AgSeS2O8 (space group C2/m)
functional: r2SCAN+rVV10
average electron effective mass: 7.60 m_0

CsMn5S8 (space group P1)
functional: r2SCAN
average electron effective mass: 1.10 m_0

Na3LiTcO5 (space group P-1)
functional: r2SCAN
average electron effective mass: 16.00 m_0

LiSeH·H2O (space group C2/m)
functional: r2SCAN+rVV10
average electron effective mass: 0.41 m_0